amorphous oxide with a metal composition of In:Ga:Zn = 4:1:1, In atom (bonded to 5 O; to 6 O without the defect; 2.65 Å from the defect) at an O vacancy holding one H (charge +1; as H on metal; the missing O was bonded to 3 In and 1 Ga; nearest metals In at 2.1 Å, Ga at 2.2 Å, In at 2.3 Å, In at 2.7 Å and Zn at 3.0 Å)
functional: HSE06 on r2SCAN geometries
remark: such values missed their lab check, which had only other elements; a learned potential made the glass
quadrupole coupling C_Q of ¹¹⁵In: -247 MHz

cyclo[CH2CHCHCHCHCH]* → C6H6* + H* on Ru(10-15)
functional: optB88-vdW//rev-vdW-DF2
remark: not checked against measurements
reaction energy (each species adsorbed separately): -0.48 eV

gaseous HCN, 10 Pa in 100 Pa N2
functional: unimolecular rate theory on ωB97M-V//PBE0-D3(BJ)
remark: this method missed its lab check on main-group rates; unsure, as CCSD(T) disagrees
log10 of an upper bound on the total one-step unimolecular decomposition rate in s⁻¹ (100 °C): -66.4
log10 of an upper bound on the total one-step unimolecular decomposition rate in s⁻¹ (200 °C): -50.3
log10 of an upper bound on the total one-step unimolecular decomposition rate in s⁻¹ (300 °C): -39.7
log10 of an upper bound on the total one-step unimolecular decomposition rate in s⁻¹ (400 °C): -32.4

the gas-phase dissociation LuOF → LuF + O
functional: r2SCAN-D4//ωB97X-D3(BJ)
remark: not checked against measurements
bond dissociation energy at 0 K: 5.66 eV

cleavage of the Si–O bond in Si(CH3)(OH)2-OSiH3, a molecular model of low-k organosilicate glass, by the H2F3⁻ ion in water, 1 M etchant, 3 more waters treated explicitly, associative channel
functional: PBE0-D3(BJ)/SMD//B3LYP-D4
remark: this method missed its lab check
Gibbs energy of the product complex relative to the separated reactants (25 °C): 12.3 kJ/mol

low-density a-InGaZnO4 model with ρ = 4.75 g·cm⁻³, O atom (of a hydroxyl; neighbours Ga at 2.07 Å (which has 5 O), Zn at 2.15 Å (4 O), In at 2.46 Å (5 O); H at 0.970 Å; 0.97 Å from the defect) at interstitial H (charge -1; as a hydroxyl; nearest metals Ga at 2.4 Å, Zn at 2.6 Å, In at 2.8 Å, Zn at 3.3 Å and Zn at 3.4 Å)
functional: r2SCAN ΔSCF
remark: a learned potential made the glass; metals trap two of the electrons, and in HSE06 such forms are almost never as stable as charge +1; includes a lasting rearrangement of the glass; without the cell's charged background, about 0.2 eV higher per unit of positive charge
core-level O 1s binding-energy shift (relative to its element's mean in the defect-free film): 1.35 eV

diamond cubic Si in Fd-3m, Au on Si's site next to C on Si's site, charge -1, spin 1, about C3v symmetry, nucleus: Si with 4 Si at 2.36 Å, 6.22 Å from the atom with the most spin, mean of 3 alike
functional: HSE06
remark: the isotropic part lacks core polarization
isotropic ²⁹Si hyperfine coupling a: -6.88 MHz
axial ²⁹Si hyperfine coupling b (A∥ = a + 2b): -1.22 MHz

gaseous BiH2(NEtMe)
functional: PBE0-D3(BJ)
dipole moment: 0.98 D
HOMO energy: -6.13 eV
calculated HOMO-LUMO gap: 5.44 eV
zero-point energy: 321.0 kJ/mol
standard entropy at 298 K: 382 J/(mol K)
harmonic wavenumber of the strongest infrared band: 1741 cm-1

a-InZnO (In:Zn = 1:5), O atom (bonded to 4 Zn; 3.05 Å from the defect) at interstitial H (charge -1; as H on metal; nearest metals Zn at 1.6 Å, Zn at 1.7 Å, Zn at 2.7 Å, Zn at 2.8 Å and In at 2.8 Å)
functional: r2SCAN
remark: not checked against measurements; a learned potential made the glass; usually not the lowest form at this charge; without the cell's charged background, about 0.2 eV higher per unit of positive charge; with the core hole its sign may differ
initial-state O 1s binding-energy shift (relative to its element's mean in the defect-free film): -0.17 eV
initial-state O 1s binding-energy shift (relative to the same atom without the defect): -0.01 eV

the reaction SiF2CH3* → SiFCH3* + F* on Mo(110)
functional: rev-vdW-DF2
remark: this method missed its lab check
activation barrier from the adsorbed reactant: 0.53 eV

gas-phase reaction CH3NHCH2CH2N(CH3)CH3 → CH3NHCH2CH2NCH3 + CH3
functional: CCSD(T)//PBE0-D3(BJ)
remark: not checked against measurements
reaction enthalpy at 298 K: 314.6 kJ/mol

attack of HF2⁻ on Si(OH)3-CH2SiH3 (a cluster representing SiC or SiCO) with Si–C cleavage in water, 1 M etchant, 2 more waters treated explicitly, associative channel
functional: LC-ωPBE-D3(BJ)/SMD//B3LYP-D4
remark: this method missed its lab check
Gibbs energy barrier at 25 °C (largest rise from the reactants or any minimum reached first): 165.0 kJ/mol
log10 of the Eyring rate per bond in s⁻¹ (25 °C, 1 mol/L of etchant): -16.1

LiNbO3-type lithium metatantalate, Ru-for-Li substitution
functional: r2SCAN with HSE06 band edges
remark: less sure for a partly filled d or f shell; an unsure finite-size correction; the carriers may be the host's own; a charge may not be stable; the host's gap is unsure
transition level above valence band (+5/+4): 0.57 eV
transition level below conduction band (+5/+4): 4.87 eV

Ru2Al3 in I4/mmm, interstitial Cl atom
functional: LAK + defect scattering theory
remark: not checked against measurements
residual resistivity in the dilute limit (averaged over directions): 58.8 μΩ cm per at.%

gaseous TaO(NH2)3, name: triamidooxotantalum
functional: B2GP-PLYP-D3(BJ)//ωB97X-D3(BJ)
remark: not checked against measurements; the ion is at best metastable
anion vertical detachment energy: 0.64 eV

trinickel aluminide (Ni3Al) in Pm-3m, interstitial O atom, at 1 bar O2, assuming no compound formation
functional: PBEsol on rescaled r2SCAN geometries
remark: not checked against measurements; run without spin, though r2SCAN would give the crystal moments; beyond the dilute limit, so only a formal value
log10 of the solubility in O atoms per host atom (100 °C): 0.3
log10 of the solubility in O atoms per host atom (400 °C): -1.9

amorphous oxide with a metal composition of In:Ga:Zn = 4:2:3, O atom (bonded to 2 In and 1 Zn; 2.91 Å from the defect) at an O vacancy holding two H (charge +2; as one H on metal and a hydroxyl; the missing O was bonded to 1 In, 1 Ga and 2 Zn; nearest metals Ga at 1.8 Å, Zn at 2.1 Å, In at 2.5 Å, Zn at 2.9 Å and Zn at 3.5 Å)
functional: r2SCAN
remark: such values missed their lab check; a learned potential made the glass
quadrupole coupling C_Q of ¹⁷O: 4.78 MHz
field-gradient asymmetry η: 0.56

S segregant at the Al-terminated Rh(111)/α-Al2O3(0001) coincidence interface, solute occupying an Rh site 2.8 Å from the interface plane, one per 0.75 nm², surface cells matched 3:1, rotated by 30°, Al2O3 strained -2.2% and -2.2%
functional: r2SCAN
remark: not checked against measurements; an idealized interface, with no sites tried inside the Al2O3; the cell's two interfaces act on each other across the thin layer; the host has moments that may be an artifact
segregation energy from a substitutional site in bulk Rh (negative if bound): -0.16 eV

a-InGaO (In:Ga = 1:1), O vacancy (charge +1; the missing O was bonded to 2 In and 1 Ga; nearest metals Ga at 2.0 Å, In at 2.1 Å, In at 2.2 Å, Ga at 3.7 Å and In at 3.7 Å)
functional: HSE06 on r2SCAN geometries
remark: not checked against measurements; a learned potential made the glass; this form is never the stable one in HSE06
standard deviation of the whole ESR pattern from In, Ga and H hyperfine splittings: 121.9 mT
standard deviation of the whole ESR pattern from In, Ga and H hyperfine splittings (without the nucleus that adds most): 65.3 mT
participation ratio of the spin (as a share of a cell of about 180 atoms): 0.064

NH2N* → NHN* + H* on Ir(111)
functional: RPBE//rev-vdW-DF2
activation barrier from the adsorbed reactant: 0.95 eV

α-cristobalite SiO2(101) slab terminated by 2.4 Me3SiO and 2.4 OH groups per nm² of surface, surface C atom (bonded to 3 H, and to N of the adsorbate; 5.4 Å above the adsorbate-free surface's top heavy atom) beside reacted Sn(NMe2)4 (split into C4H12N2Sn (with no bond to the surface), C2H6N (on Si) and C3H9N (with CH3 from the slab, with no bond to the surface)), 0.61 nm⁻² coverage
functional: r2SCAN+rVV10
remark: one of several forms of this termination; other products may be lower
shortest bond length C-H: 1.09 Å
longest bond length C-H: 1.10 Å
bond length C-N (to the adsorbate): 1.46 Å

4H-carborundum in P63mc, interstitial H atom, 4H polytype, charge 0, spin 1/2, about C3v symmetry, nucleus: C with 4 Si at 1.88 to 1.89 Å, 2.31 Å from the atom with the most spin, mean of 3 alike
functional: PBEsol on HSE06 geometries
remark: this charge is never the stable one
isotropic ¹³C hyperfine coupling a: 15.7 MHz
axial ¹³C hyperfine coupling b (A∥ = a + 2b): 3.81 MHz
net spin on the atom (in its Voronoi cell): 0.036 electrons

one Pb atom on defect-free freestanding single-layer GaSe, relaxed adsorption geometry
functional: r2SCAN+rVV10
remark: this method missed its lab check
distance from the sheet's mid-plane: 5.01 Å

gallium mononitride (GaN), Pt-for-Ga substitution, charge q = 0, 2S = 3, direction-averaged
functional: r2SCAN + T-matrix and Boltzmann transport
remark: this method missed its lab check; leaves out scattering by the defect's spin or reorientation
lattice thermal conductivity at 300 K (1e17 defects/cm³): 238 W/(m K)
lattice thermal conductivity at 300 K (1e18 defects/cm³): 226 W/(m K)
lattice thermal conductivity at 300 K (1e19 defects/cm³): 184 W/(m K)
lattice thermal conductivity at 300 K (1e20 defects/cm³): 93.4 W/(m K)
lattice thermal conductivity at 300 K (1e21 defects/cm³): 28.3 W/(m K)